Computed values

PBEsol+D3(BJ) predicts that SiSe2 (space group P63/mmc) has a relative energy E_rel (reference: C2221 structure) of 170.5 meV atom⁻¹.